Calculated properties

bare hexagonal La2O3(0001), ordered monolayer of the phosphonic acid C12H27O3P (R-PO(OH)2 → RPO3H* + H*, R = dodecyl, H* on a surface anion), 3.74 molecules per nm², 2 per cell | optB88-vdW on rev-vdW-DF2 geometries (remark: this kind of calculation missed its lab check; such changes were mostly too negative; protons moved, so the layer isn't quite the equation's product; includes a rearrangement of the surface) | work function shift ΔΦ on coating (vacuum-level step, excluding band bending) -0.21 eV